Simulation summary

compound; system; method; remark; result
the aqueous cleavage of the Si-Si bond of Si(SiH3)2(OH)-SiH3 (a cluster model of silicon) by H2F3⁻; 3 further explicit waters, etchant at 1 mol/L, an alternative to the lowest path found, associative path; ωB97M-V/SMD//B3LYP-D4; this method missed its lab check; Gibbs free energy barrier at 25 °C (largest rise from the reactants or any preceding minimum) 84.9 kJ/mol
aqueous cleavage of the Ge-Ge bond of Ge(GeH3)(OH)2-GeH3 (a cluster model of germanium) by HF with HCl; microsolvated by 3 additional H2O, c(preassociated etchant) = 1 mol/L, competing associative path, not the lowest path found; r2SCAN-D4/SMD//B3LYP-D4; "this method missed its lab check; ωB97M-V's barriers for Ge and SiGe are far above those from measured etch rates"; Gibbs free energy barrier at 25 °C (largest rise from the reactants or any preceding minimum) 136.5 kJ/mol
Si-O scission by HF with HCl (aqueous, SiO2 modeled as the cluster SiF3-OSiH3); associative mechanism, 3 additional explicit waters, preformed etchant complex at 1 mol/L; DLPNO-CCSD(T)/CBS//B3LYP-D4 plus ωB97M-V/SMD solvation; this method missed its lab check; "Gibbs free energy barrier at 25 °C (largest rise from the reactants or any preceding minimum) 44.2 kJ/mol; log10 of the Eyring rate constant per bond (s⁻¹) at 25 °C and 1 M preassociated etchant 5.1"
aqueous cleavage of the Si-C bond of Si(OH)3-CH2SiH3 (a cluster model of SiC or SiCO) by two HF; associative mechanism, 3 additional explicit waters, preformed etchant complex at 1 mol/L; LC-ωPBE-D3(BJ)/SMD//B3LYP-D4; this method missed its lab check; "Gibbs free energy barrier at 25 °C (largest rise from the reactants or any preceding minimum) 168.6 kJ/mol; log10 of the Eyring rate constant per bond (s⁻¹) at 25 °C and 1 M preassociated etchant -16.7"
aqueous cleavage of the Si-Cl bond of Si(OSiH3)2(OH)-Cl (a cluster model of SiO2 with leftover Cl) by HF; 1 M etchant, 3 more waters treated explicitly, direct channel with no intermediate adduct, distinct from the lowest-lying path found; ωB97M-V/SMD//B3LYP-D4; this method missed its lab check; Gibbs free energy barrier at 25 °C (largest rise from the reactants or any preceding minimum) 48.9 kJ/mol
aqueous cleavage of the Si-N bond of Si(NHSiH3)2(OH)-NHSiH3 (a cluster model of silicon nitride) by water (helped by NH4⁺); 3 added explicit waters, c(etchant) = 1 mol/L, along the associative path; r2SCAN-D4/SMD//B3LYP-D4; "this method missed its lab check; ωB97M-V's Si-N barriers are far below those from measured etch rates"; "Gibbs free energy barrier at 25 °C (largest rise from the reactants or any preceding minimum) 86.4 kJ/mol; log10 k (Eyring, per bond, k in s⁻¹, 25 °C, 1 M etchant) -2.3"
breaking of the Ge-H bond by aqueous NH2O⁻ in germanium modeled as the cluster GeH(GeH3)2-H; with 3 extra water molecules treated explicitly, 1 mol L⁻¹ etchant, direct pathway involving no adduct; r2SCAN-D4/SMD//B3LYP-D4; "this method missed its lab check; ωB97M-V's barriers for Ge and SiGe are far above those from measured etch rates"; "Gibbs free energy barrier at 25 °C (largest rise from the reactants or any preceding minimum) 115.1 kJ/mol; log10 k (Eyring, per bond, k in s⁻¹, 25 °C, 1 M etchant) -7.4"
aqueous Si-O scission with HF as the etching species (Si(OH)3-OSiH3 cluster for SiO2); 3 added explicit waters, c(etchant) = 1 mol/L, along the associative path; ωB97M-V/SMD//B3LYP-D4; this method missed its lab check; "Gibbs free energy barrier at 25 °C (largest rise from the reactants or any preceding minimum) 56.7 kJ/mol; log10 k (Eyring, per bond, k in s⁻¹, 25 °C, 1 M etchant) 2.9; dilute-limit log k at 25 °C (k = second-order Eyring rate constant per bond in M⁻¹ s⁻¹) 2.9"
reaction Si(SiH3)3-SiH3 + OH⁻ (Si-Si cleavage, aqueous, Si cluster model); 3 extra explicit H2O, [etchant] = 1 M, associative alternative to the lowest pathway found; ωB97M-V/C-PCM//B3LYP-D4; this method missed its lab check; Gibbs free energy barrier at 25 °C (largest rise from the reactants or any preceding minimum) 74.7 kJ/mol
H2SO4-assisted hydrolysis of the Si–O bond in the SiO2 cluster model Si(OSiH3)(OH)2-OSiH3 in aqueous solution; associative mechanism, 3 additional explicit waters, preformed etchant complex at 1 mol/L; PBE0-D3(BJ)/SMD//B3LYP-D4; this method missed its lab check; "Gibbs free energy barrier at 25 °C (largest rise from the reactants or any preceding minimum) 73.8 kJ/mol; log10 of the Eyring rate constant per bond (s⁻¹) at 25 °C and 1 M preassociated etchant -0.1"
reaction in which water breaks the Ge-H bond of aqueous Ge(OH)3-H; +3 explicit H2O, pure H2O, direct, no adduct, not the lowest path found; DLPNO-CCSD(T)/CBS//B3LYP-D4 plus ωB97M-V/SMD solvation; "this method missed its lab check; ωB97M-V's barriers for Ge and SiGe are far above those from measured etch rates"; Gibbs free energy barrier at 25 °C (largest rise from the reactants or any preceding minimum) 161.7 kJ/mol
the aqueous cleavage of the Si-C bond of Si(OH)3-CH2SiH3 (a cluster model of SiC or SiCO) by water; 3 further explicit waters, in pure water, associative path; PBE0-D3(BJ)/SMD//B3LYP-D4; this method missed its lab check; "Gibbs free energy barrier at 25 °C (largest rise from the reactants or any preceding minimum) 175.5 kJ/mol; log10 of the Eyring rate constant per bond (s⁻¹) in pure water at 25 °C -18.0"
the aqueous cleavage of the In-O bond of [In(OH)3-OSi(OH)3]⁻ (a cluster model of a silicate of In) by OH⁻; 3 further explicit waters, etchant at 1 mol/L, hydrolysis; PBE0-D3(BJ)/SMD//B3LYP-D4; "this method missed its lab check; continuum solvation is poor at so high a charge; the metal has fewer neighbors than in many solids, so may react far more easily than its film; the metal may hold too few waters; ωB97M-V's barriers on metals are below measured ones; forms with a further bridge, which can be much lower, were left out"; "Gibbs free energy barrier at 25 °C (largest rise from the reactants or any preceding minimum) 32.5 kJ/mol; log10 k (Eyring, per bond, k in s⁻¹, 25 °C, 1 M etchant) 7.1"
the aqueous cleavage of the Si-Si bond of SiH2(OH)-SiF3 (a cluster model of silicon) by water; 3 further explicit waters, in pure water, associative path; DLPNO-CCSD(T)/CBS//B3LYP-D4 plus ωB97M-V/SMD solvation; this method missed its lab check; "Gibbs free energy barrier at 25 °C (largest rise from the reactants or any preceding minimum) 68.4 kJ/mol; log10 of the Eyring rate constant per bond (s⁻¹) in pure water at 25 °C 0.8"
Ge–Ge bond-breaking reaction of N(CH3)4⁺/OH⁻ with Ge(GeH3)(OH)2-GeH3, a cluster model for germanium, in water; associative mechanism, 3 additional explicit waters, preformed etchant complex at 1 mol/L; LC-ωPBE-D3(BJ)/SMD//B3LYP-D4; "this method missed its lab check; ωB97M-V's barriers for Ge and SiGe are far above those from measured etch rates"; "Gibbs free energy barrier at 25 °C (largest rise from the reactants or any preceding minimum) 71.6 kJ/mol; log10 of the Eyring rate constant per bond (s⁻¹) at 25 °C and 1 M preassociated etchant 0.3"
the aqueous cleavage of the Si-H bond of SiF3-H by water; 3 further explicit waters, in pure water, associative path; ωB97M-V/SMD//B3LYP-D4; this method missed its lab check; "Gibbs free energy barrier at 25 °C (largest rise from the reactants or any preceding minimum) 64.2 kJ/mol; log10 of the Eyring rate constant per bond (s⁻¹) in pure water at 25 °C 1.5"
aqueous cleavage of the Si-N bond of Si(OH)3-NHSiH3 (a cluster model of silicon nitride) by H2O2 (keeping its O-O bond); 3 extra explicit H2O, [etchant] = 1 M, associative alternative to the lowest pathway found; r2SCAN-D4/SMD//B3LYP-D4; "this method missed its lab check; ωB97M-V's Si-N barriers are far below those from measured etch rates"; Gibbs free energy barrier at 25 °C (largest rise from the reactants or any preceding minimum) 80.9 kJ/mol
wet-etch reaction in which liquid water breaks the Ge-Ge bond of germanium modeled as a GeF3-GeH3 cluster; 3 further explicit waters, in pure water, a second alternative to the lowest path found, associative path; LC-ωPBE-D3(BJ)/SMD//B3LYP-D4; "this method missed its lab check; rough, as a constrained structure stands in for a saddle; ωB97M-V's barriers for Ge and SiGe are far above those from measured etch rates"; Gibbs free energy barrier at 25 °C (largest rise from the reactants or any preceding minimum) 197.3 kJ/mol
aqueous reaction in which water, with the aid of NH3, breaks the Si-F bond on post-halogen-etch silicon (modeled as the cluster Si(SiH3)3-F); 3 added explicit waters, c(etchant) = 1 mol/L, along the associative path; ωB97M-V/C-PCM//B3LYP-D4; this method missed its lab check; "Gibbs free energy barrier at 25 °C (largest rise from the reactants or any preceding minimum) 37.1 kJ/mol; log10 k (Eyring, per bond, k in s⁻¹, 25 °C, 1 M etchant) 6.3"
aqueous cleavage of the Si-O bond of SiF3-OB(OH)3⁻ (a cluster model of borosilicate glass) by water; in neat water with 3 additional explicit waters, associative route; r2SCAN-D4/SMD//B3LYP-D4; "this method missed its lab check; rough, as its top isn't a saddle"; "Gibbs free energy barrier at 25 °C (largest rise from the reactants or any preceding minimum) 24.1 kJ/mol; log10 of the Eyring rate constant per bond (s⁻¹) in pure water at 25 °C 8.6"
aqueous cleavage of the Si-O bond of SiF2-O in the ring SiF2O(SiH2O)2 (a cluster model of strained SiO2) by water; associative mechanism in pure water, 3 extra explicit H2O, alternative to the lowest-energy path found; r2SCAN-D4/SMD//B3LYP-D4; this method missed its lab check; Gibbs free energy barrier at 25 °C (largest rise from the reactants or any preceding minimum) 35.6 kJ/mol
the aqueous cleavage of the Ge-O bond of GeH3-OH by F⁻; 3 further explicit waters, etchant at 1 mol/L, associative path; r2SCAN-D4/SMD//B3LYP-D4; "this method missed its lab check; rough, as its top isn't a saddle"; "Gibbs free energy barrier at 25 °C (largest rise from the reactants or any preceding minimum) 80.3 kJ/mol; log10 k (Eyring, per bond, k in s⁻¹, 25 °C, 1 M etchant) -1.3"
aqueous cleavage of the As-O bond of As(OH)2-OAs(OH)2 (a cluster model of the native oxide of a III-V compound of As) by water; +3 explicit H2O, pure H2O, direct, no adduct, not the lowest path found; ωB97M-V/C-PCM//B3LYP-D4; this method missed its lab check; Gibbs free energy barrier at 25 °C (largest rise from the reactants or any preceding minimum) 93.9 kJ/mol
the aqueous cleavage of the Ti-N bond of Ti(OH)3-NHTi(OH)3 (a cluster model of the oxidised surface of a nitride of Ti) by OH⁻; 3 further explicit waters, etchant at 1 mol/L, hydrolysis; ωB97M-V/C-PCM//B3LYP-D4; "this method missed its lab check; the metal has fewer neighbors than in many solids, so may react far more easily than its film; the metal may hold too few waters; ωB97M-V's barriers on metals are below measured ones; forms with a further bridge, which can be much lower, were left out"; "Gibbs free energy barrier at 25 °C (largest rise from the reactants or any preceding minimum) 1.1 kJ/mol; log10 k (Eyring, per bond, k in s⁻¹, 25 °C, 1 M etchant) 12.6"